DFT results

| Compound | Space group | Case | Method | Result |
|---|---|---|---|---|
| K<sub>2</sub>Mn<sub>2</sub>Si<sub>3</sub>O<sub>9</sub> | Pc | - | r²SCAN | net spin moment 0.00 Bohr magnetons per atom |
| Zr<sub>2</sub>Se<sub>3</sub> | C2/m | - | r²SCAN+rVV10 | D<sub>calc</sub> 6.09 g cm⁻³; E<sub>compound</sub> − E<sub>competing</sub> phases 11 meV/atom; E<sub>coh</sub> per atom 5.60 eV/atom; total density of states (TDOS) at E<sub>F</sub> 0.49 per eV per atom |
| Ba<sub>6</sub>N<sub>3</sub>Br<sub>2</sub>Cl | P-3m1 | - | r²SCAN+rVV10 | net spin moment 0.00 Bohr magnetons per atom |
| MnVTe<sub>3</sub> | P2<sub>1</sub>/m | - | r²SCAN | ΔE<sub>f</sub> -0.52 eV/atom |
| Mg2BN2Cl | C2/c | - | r²SCAN | elastic shear modulus 28 GPa; modulus of elasticity 75 GPa |
| Fe<sub>6</sub>Ga<sub>2</sub>Al | C2/m | double counting: fixed, bands: r2scan, kelvin: 600 | r²SCAN+DMFT at 600 K with a fixed double counting | magnetic-ion contribution to the states at the poorer edge of the DMFT gap (0 if there is no gap or a wide band sets it) 0.00 % |
| ZnHfN<sub>2</sub> | P3m1 | - | r²SCAN | elastic shear modulus 94 GPa; modulus of elasticity 243 GPa |
| YCo<sub>3</sub>Ni<sub>2</sub> | P6/mmm | - | r²SCAN | ΔE<sub>f</sub> -0.14 eV/atom |
| Cs<sub>5</sub>AgO<sub>2</sub>Te(112) slab | P4/mmm | - | r²SCAN | surface energy 0.23 J m-2 |
| calcium cyanate (CaC<sub>2</sub>O<sub>2</sub>N<sub>2</sub>) | R3c | (0001) slab | r²SCAN | surface energy 0.32 J m-2 |
| Mn<sub>24</sub>Al<sub>5</sub> | I-43m | - | r²SCAN | net spin moment 0.00 Bohr magnetons per atom |
| AgAlSiO<sub>4</sub> | R3c | - | PBE0 | mean atomic volume 18.2 Å^3/atom |
| Mn<sub>5</sub>Ga<sub>6</sub> | C2/m | - | r²SCAN | net spin moment 0.00 Bohr magnetons per atom |
| U<sub>3</sub>Co<sub>2</sub>Si<sub>7</sub> | Cmmm | - | r²SCAN | theoretical bandgap energy 0.00 eV |
| zircon-type praseodymium chromate(V) | - | - | r²SCAN+U | ΔE<sub>f</sub> -2.73 eV/atom |
| NbVGaC | P-3m1 | - | r²SCAN | ΔE<sub>f</sub> -0.56 eV/atom |
| Nd<sub>2</sub>PdAu<sub>2</sub> | C2/m | - | r²SCAN | ΔE<sub>f</sub> -0.89 eV/atom |
| Mg4Rh3Au | I4/mmm | - | r²SCAN | net spin moment 0.00 Bohr magnetons per atom |
| defect chalcopyrite mercury thiogallate | I-4 | - | r²SCAN+rVV10 | net spin moment 0.00 Bohr magnetons per atom |
| calcium zirconium borate (CaZr(BO<sub>3</sub>)<sub>2</sub>) | R-3 | - | r²SCAN | bulk modulus B 123 GPa |
| WFe2 | P63/mmc | (10-11) surface | r²SCAN | work function φ 4.33 eV |
| K4ZnAs2 | R-3m | - | r²SCAN+rVV10 | ΔE<sub>f</sub> -0.57 eV/atom |
| SmCrTeO<sub>6</sub> | P-31c | - | HSE06 | mean atomic volume 12.7 Å^3/atom |
| CaSi<sub>7</sub>P<sub>10</sub> | P1 | - | HSE06 | theoretical bandgap energy 1.59 eV |